With OFR2, we obtain for Pb substituting for Sn (site 1 of 2) in MgZnSn2As4 (I-4) (1 in 10) a theoretical widest gap near the Fermi level of 0.280 eV and a theoretical gap between filled and empty levels of 0.280 eV. Calculations on ordered Sn0.5Ge0.5PtO4 (No. 71) with HSE06 yield a volume of 10.7 Å³ per atom. With PET-OMat-S (machine-learned potential), we obtain for Fe4Pt3Ni intermetallic (No. 123) a bulk modulus of 202 GPa. With r2SCAN+rVV10, we obtain for a neutral S antisite on the Pd site in VPdS2 (vanadium palladium sulfide) (No. 187) (36-atom cell, from the pure elements) a formation energy of 0.64 eV. With PBEsol, we obtain for YMnRuC2 (yttrium manganese ruthenium carbide) (No. 119) a lattice constant a of 3.619 Å and a lattice constant c of 9.487 Å. With HSE06, we obtain for ordered Al0.5Ga0.5SiO3 (No. 157) a theoretical band gap of 5.62 eV. Calculations on a neutral vacancy on the Se sublattice in Cd3S2Se (No. 186) (36-atom cell) with r²SCAN yield a theoretical widest gap near the Fermi level of 1.357 eV and a theoretical gap between filled and empty levels of 1.357 eV. With MACE-MPA-0 (machine-learned potential), we obtain for the (100) facet of SrCuNiF6 (strontium copper nickel fluoride) (No. 5) (10.8 Å film) a surface energy of 0.49 J/m². Calculations on CaMnFeC2 (calcium manganese iron carbide) (No. 43) with PET-OMat-S (machine-learned potential) yield a formation energy of -0.18 eV per atom. Calculations on neutral H in an interstitial position in CoSr2O2Cl2 (No. 139) (35-atom cell, from the pure elements) with r²SCAN yield a formation energy of 1.35 eV. With r²SCAN, we obtain for the (001) facet of Y4RhNi intermetallic (No. 15) (5.0 Å film) a mean distance to the nearest neighbour of 2.625 Å, a distance between the film's outermost nuclei of 3.766 Å and a shortest distance between two atoms of 2.578 Å. Calculations on the (010) facet of HgZn2Te3 (mercury zinc telluride) (No. 9) (6.6 Å film) with PBEsol+D3(BJ) yield an electron affinity of 3.57 eV.